DFT results

Calculations on monoclinic KSi2N3 in C2/c with HSE06 yield an atomic volume of 12 Å3/atom.

With r2SCAN, we obtain for cubic BiRuZr in F-43m an atomic volume of 22 Å3/atom.